| crystal | system | functional | remark | isotropic component of the aluminum-27 hyperfine interaction [MHz] | ²⁷Al anisotropic hyperfine constant b (A∥ = a + 2b) [MHz] |
|---|---|---|---|---|---|
| AlN | substitutional Ca on the Al site paired with substitutional B on the Al site (Ca_Al–B_Al), charge 0, spin 1/2, about Cs symmetry, nucleus: Al with 4 N at 1.87 to 1.92 Å, 1.92 Å from the atom with the most spin | r2SCAN on HSE06 geometries | the isotropic part lacks core polarization | -25.2 | 0.94 |